First-principles data

Calculations on the (001) facet of Zr2O (space group P42/mnm) (9.8 Å film) with DFT-PBEsol yield a density of states within about 0.2 eV of the Fermi level of 0.788 states/eV per atom.